First-principles data

Within PBEsol, tetragonal CuGa3P2Se2 (#115) is found to have a C13 of 60.12 GPa, a C33 of 113.5 GPa, a C44 of 50.75 GPa and a VRH Poisson's ratio of 0.282.
The (10-11) surface of rhombohedral Co2PtNi2 (#166) (t_film = 6.7 Å) was studied in r2SCAN, where its density of states within about 0.2 eV of the Fermi energy equals 0.966 states/eV per atom, its near-EF spin polarization equals -66.32 % and its highest spin moment of any atom equals 2.157 μ_B.
cubic Li4YLu3Pt4Ge4 (#215) was studied in PBEsol, where its harmonic average of the effective mass of holes over crystal directions equals 0.229 m0 and its E_mix (ref. LiLuPtGe and LiYPtGe, both F-43m) equals 0.174 meV per atom.
Within PBEsol, Ta2NiPtSi2 (P-4m2) is found to have a density of states within about 0.4 eV of the Fermi energy of 0.875 states/eV per atom.
Within BEEF-vdW, cubic HfNiPdSn (#216) is found to have a calculated energy gap of 0.00 eV.
monoclinic Hf3SSe3Te2 (#8) was studied in optB88-vdW, where its density of states within about 0.4 eV of the Fermi energy equals 0.139 states/eV per atom.
Within LDA, cubic NiSn2 (#225) (remark: doubtful) is found to have a density of states within about 0.4 eV of the Fermi energy of 0.382 states/eV per atom.
The (0001) surface of Mn3C2 (R-3c) (4.4 Å film) was studied in PBEsol, where its density of states within about 0.2 eV of the Fermi energy equals 0.622 states/eV per atom, its near-EF spin polarization equals -16.64 % and its highest spin moment of any atom equals 2.208 μ_B.